Simulation summary

Within r2SCAN+rVV10, the polar o-phase of ZrO2 (Pca2₁) ((001) film, εxx = εyy = +1%) is found to have a CN_eff(Zr) of 6.7, a d_mean(Zr), bond length of 2.153 Å, a CN_eff(O) of 3.4 and a d_mean(O), bond length of 2.152 Å.
Within r2SCAN+rVV10, Ruddlesden-Popper Ca2ZrO4 ((001) film at 0% biaxial strain, space group Pbca) (remark: not checked against measurements) is found to have a CN_eff(Zr) of 6, a largest deviation of Zr from its ideal lattice site of 0.00 Å and a largest deviation of O from its ideal lattice site of 0.64 Å.
antipolar HfO2 (orthorhombic, Pbca, No. 61) with an overall Zr cation-site occupancy of 75% and dopants filling consecutive cation planes in sequence parallel to the polar phase's ac plane (Zr24Hf8O64 periodic cell, no epitaxial constraint, relaxed lattice) was studied in r2SCAN+rVV10, where its CN_eff(Zr) equals 6.8, its d_mean(Zr), bond length equals 2.149 Å, its CN_eff(Hf) equals 6.9, its d_mean(Hf), bond length equals 2.137 Å, its CN_eff(O) equals 3.5 and its d_mean(O), bond length equals 2.144 Å.
vacancy-compensated, anion-doped Pca2₁ ZrO2 with N on 3.12% of anion sites and 1.56% of O sites empty (Zr32O61N2 periodic cell, no epitaxial constraint, relaxed lattice) was studied in r2SCAN+rVV10, where its CN_eff(Zr) equals 6.7, its d_mean(Zr), bond length equals 2.146 Å, its CN_eff(O) equals 3.4, its d_mean(O), bond length equals 2.146 Å, its CN_eff(N) equals 3.8 and its d_mean(N), bond length equals 2.137 Å.
Within r2SCAN+rVV10, BaTiO3 (perovskite, 8 f.u. cell, 6 Zr in place of Ti) (single quasirandom supercell with P4mm symmetry at zero stress) (remark: not checked against measurements; its symmetry isn't settled) is found to have a CN_eff(Zr) of 6, a largest deviation of Zr from its ideal lattice site of 0.04 Å, an average bond length at the Ti sites of 1.952 Å, a shortest bond distance involving titanium of 1.811 Å, a CN_eff(Ti) of 5 and a largest deviation of Ti from its ideal lattice site of 0.17 Å.
Within r2SCAN+rVV10, orthorhombic antipolar HfO2 (space group No. 61, Pbca) containing zirconium on 75% of its cation sites (0 GPa, Zr24Hf8O64 quasirandom supercell, single configuration) is found to have a CN_eff(Zr) of 6.8, a d_mean(Zr), bond length of 2.149 Å, a CN_eff(Hf) of 6.9, a d_mean(Hf), bond length of 2.137 Å, a CN_eff(O) of 3.5 and a d_mean(O), bond length of 2.144 Å.
Within r2SCAN+rVV10, perovskite CaZrO3 ((111) film at -2% biaxial strain, space group P21/c) (remark: not checked against measurements) is found to have a CN_eff(Zr) of 6, a largest deviation of Zr from its ideal lattice site of 0.00 Å and a largest deviation of O from its ideal lattice site of 0.67 Å.
Within r2SCAN+rVV10, P42/nmc-phase ZrO2 with 1.56% O-site vacancies left uncompensated (constrained to polar-phase (001) (ε_biaxial = -2%), own most stable orientation, Zr32O63 per cell) is found to have a CN_eff(Zr) of 6.8, a d_mean(Zr), bond length of 2.149 Å, a CN_eff(O) of 3.4 and a d_mean(O), bond length of 2.149 Å.
vacancy-compensated, anion-doped Pca2₁ ZrO2 with N on 3.12% of anion sites and 1.56% of O sites empty (film orientation: (001), biaxial strain: -2%, cell: Zr32O61N2) was studied in r2SCAN+rVV10, where its CN_eff(Zr) equals 6.7, its d_mean(Zr), bond length equals 2.131 Å, its CN_eff(O) equals 3.4, its d_mean(O), bond length equals 2.129 Å, its CN_eff(N) equals 3.9 and its d_mean(N), bond length equals 2.124 Å.
SrTiO3 (perovskite, 4 f.u. cell, 1 Zr in place of Ti) ((110) epitaxial film at a biaxial misfit strain of -2%, P1 phase) was studied in r2SCAN+rVV10 (remark: not checked against measurements; for one orientation of the dopants), where its CN_eff(Zr) equals 6, its largest deviation of Zr from its ideal lattice site equals 0.02 Å, its average bond length at the Ti sites equals 1.940 Å, its shortest bond distance involving titanium equals 1.883 Å, its CN_eff(Ti) equals 5.8 and its largest deviation of Ti from its ideal lattice site equals 0.11 Å.
Within r2SCAN+rVV10, the Ruddlesden-Popper form of Ba3Zr2O7 (SG I4/mmm, σij = 0) (remark: not checked against measurements; functionals give different space groups) is found to have a CN_eff(Zr) of 6, a largest deviation of Zr from its ideal lattice site of 0.04 Å and a largest deviation of O from its ideal lattice site of 0.05 Å.
a (001) superlattice of rutile TiO2 and ZrO2 (3 and 1 cation planes in turn, stress-free, space group Imma) was studied in r2SCAN+rVV10 (remark: not checked against measurements), where its CN_eff(Zr) equals 6, its largest deviation of Zr from its ideal lattice site equals 0.00 Å and its largest deviation of O from its ideal lattice site equals 0.10 Å.